DFT results

Calculations on a sheet of Pb4SeTe3 with PBE (remark: doubtful: the cell and its end members may not have kept one structure) yield a ΔE_mix vs. isostructural 2D PbSe and 2D PbTe of 10.88 meV/atom.
With GFN1-xTB (tight binding), we obtain for a sheet of Pb2SeTe (remark: doubtful: the cell and its end members may not have kept one structure) a ΔE_mix vs. isostructural 2D PbSe and 2D PbTe of 37.83 meV/atom.